crystal; symmetry; system; theory; result
K₂Au intermetallic; P6/mmm, hexagonal; same cell size and shape as K₂Cu; r2SCAN; "mean distance to the nearest neighbour 3.468 Å; mean distance from the Au site to its 14 nearest neighbours 3.809 Å"
Pt₃ZrTeSe₇; P3m1, trigonal; at 1 GPa; r2SCAN+rVV10; calculated band gap 0.00 eV
Cs₂SiS₃; C2/m, monoclinic; uniaxial strain ε = +3% along [100]; r2SCAN; volume 34.3 Å³/atom
SrIn intermetallic; Pm3̄m, cubic; -; HSE12s; volume 33.7 Å³/atom